Calculated properties

When a Cl atom (bonded to 3 Ir of the surface) of reacted SiHCl3 (split into Cl2Si (on Ir), H (on Ir) and Cl (on Ir)) on adsorbate-free Ir(111) (coverage 0.98 per nm²) is calculated with PBEsol ΔSCF on r2SCAN+rVV10 geometries (remark: its lab check passed, but had no case like this; other products may be lower), the chlorine 2p3/2 electron binding energy below the Fermi level after calibration against a single experimental peak is 198.91 eV. When the etch step (*N)SiF3 + HF(g) + NH3(g) → *NH + NH3(g) + SiF4(g) (HF breaking the last Si-N back bond, with NH3 as the proton's relay; once the site has reacted with 2 HF; the site also has a dative bond to *NH2) on NH₂/NH-terminated a-Si₃N₄ (4.3 NH₂ nm⁻², 4.3 NH nm⁻²) (at the Si that starts bonded to F at 1.61, F at 1.61, F at 1.63, N at 1.73 and N at 2.15 Å, whose 1.73 Å bond breaks, 1.16 nm² cell) is calculated with r2SCAN+rVV10 (remark: one patch of a glass that a learned potential made; one site of one small amorphous model; the surface is metastable, as it has a lower form), the energy of the highest occupied state of the initial slab, referenced to vacuum is -4.94 eV and the position of the slab's lowest empty level prior to reaction, with the vacuum level set to zero is -0.98 eV. When the reaction [C2H5O]* + RuCp2 → C5H5* + [C2H5O]Ru(C5H5) (RuCp2 = bis(cyclopentadienyl)ruthenium) at a full inhibitor layer of ethanol (bound by EtOH → C2H5O* + ½ H2; 6.7 per nm²), less one molecule per cell, on TiN (100), bare (1.78 nm² cell) is calculated with optB88-vdW//r2SCAN+rVV10 (remark: not checked against measurements; a lower path may exist; from a constrained structure, not a true saddle; its electronic state is in doubt), the energy barrier with respect to the adsorbed state is 4.74 eV. When a layer of Br adatoms on the Si-terminated HfSi(210) surface (b < c < a setting) (1.07 nm² cell) is calculated with rev-vdW-DF2, the Φ at 3.7 adsorbates per nm² is 5.79 eV, the average net Bader charge on each adsorbate at 3.7 nm^-2 is -0.53 e, the Φ at 5.6 adsorbates per nm² is 5.61 eV, the average net Bader charge on each adsorbate at 5.6 nm^-2 is -0.53 e, the Φ at 6.5 adsorbates per nm² is 5.48 eV and the average net Bader charge on each adsorbate at 6.5 nm^-2 is -0.53 e. When an isolated system of one neutral gallium atom and one neutral tungsten atom (lowest electronic state found, relative to the separate atoms) is calculated with scalar-relativistic Hartree-Fock (remark: not checked against measurements; lacks spin-orbit coupling, which matters here), the pair interaction energy at an interatomic distance of 1.6 Å is 15.08 eV, the pair interaction energy at an interatomic distance of 1.8 Å is 6.762 eV, the pair interaction energy at an interatomic distance of 2 Å is 2.848 eV, the pair interaction energy at an interatomic distance of 2.2 Å is 0.956 eV and the pair interaction energy at an interatomic distance of 2.4 Å is 0.096 eV. We ran DFT-PBEsol on the band of the rock of CH3 bonded to N (mixed with the bend of OH bonded to Si; the 2nd highest in wavenumber of 4 such; one mode per cell) at the reacting site after the step O-H* + O-Hf(C5H5)(NMe2)2* → (O)2Hf(C5H5)(NMe2)* + HNMe2 (earlier: HfCp(NMe2)3 binds at O-H and loses NMe2 as HNMe2) on amorphous SiO₂ with 4.1 OH/nm² (1.5 nm² cell) (remark: not checked against measurements; one small patch, and a learned potential made the glass; the product may have lower forms) and found that its IIR per cell (E ⊥ surface) is 2.6 km/mol. We ran DFT-HSE06 on O_N-V_Ga in wurtzite GaN (space group P6₃mc, hexagonal) (charge +1, spin 3/2, about Cs symmetry, nucleus: N with 3 Ga at 1.93 to 1.94 Å, with the most spin, mean of 3 alike) (remark: a state with opposed spins is lower; the ground state is unsure) and found that its a_iso(¹⁴N) is 11.2 MHz, its nitrogen-14 anisotropic hyperfine parameter (A∥ − a)/2 is 13.1 MHz, its e²Qq/h (¹⁴N) is 4.50 MHz, its ηQ is 0.02, its local spin population from Voronoi analysis is 0.879 electrons and its s contribution to the site's PAW-sphere spin magnetisation is 0.023 electrons. We ran optB88-vdW//rev-vdW-DF2 on surface-bound CH₃NCH₂ on silicon-terminated C54-TiSi₂(111) (remark: the same calculation in rev-vdW-DF2 missed its lab check) and found that its chemisorption or physisorption energy (negative if bound) is -1.73 eV and its formation energy E_f with respect to gaseous CH₄, NH₃ and H₂ is 1.32 eV.